Simulation summary

According to HSE06, BaP2 (P2_1/c) has a calculated band-gap energy of 1.12 eV.
At the HSE06 level, CrV2I6 (C2/m) shows a bandgap calculated with the HSE06 hybrid functional of 1.76 eV.
According to r²SCAN+rVV10, PtBr4 (I-43m) has a magnetic moment per atom of 0.00 Bohr magnetons per atom.
According to PBEsol+DMFT at 600 K with a fixed double counting, paramagnetic, InTlCo4Ti2 (R-3m) (double counting: fixed, kelvin: 600) has an Eg (DMFT, paramagnetic) of 0.0 eV, a DMFT mass enhancement of 2.0, a linear specific-heat coefficient γ (DMFT, per f.u.) of 62.0 mJ/(mol K²), a largest long-time local moment (z component, paramagnetic DMFT) of 0.5 μB and a largest equal-time local moment along one axis in DMFT of 1.60 μB.
At the r²SCAN level, BeTa3TiB (Aem2) shows a formation energy per atom of -0.37 eV per atom.
According to PBE, Co3YB2 (P6/mmm) has a calculated band-gap energy of 0.00 eV. Experiment gives it a band gap of 0 eV (a metal, no gap).
According to PBE, NH4Cl (P4/nmm) has a calculated direct gap Eg^dir of 5.08 eV.
According to r²SCAN+rVV10, NbLiCl6 (R3) has a volume of 23.8 Å³/atom.
At the PBE level, BiCl3 (Pnma) shows a formation energy per atom of -0.99 eV per atom. Experimentally, BiCl3 (phase not stated) has a formation enthalpy of -379.1 kJ/mol, or -0.9823 eV/atom (298 K).
At the r²SCAN with spin-orbit coupling in second variation level, IrCo3Ta (Cmmm) shows an orbital magnetic moment of the most magnetic atom (r2SCAN) of 0.083 μB.
At the r²SCAN level, PdMgK2F6 (P4/mmm) shows a max. atomic moment of 1.24 μB, a Js of 0.00 T and an energy of the lowest non-ferromagnetic order relative to the ferromagnetic state of -311 meV per magnetic atom.
According to PBE, Sn4Rh4Ba3 (I-43m) has a volume of 26.1 Å³/atom.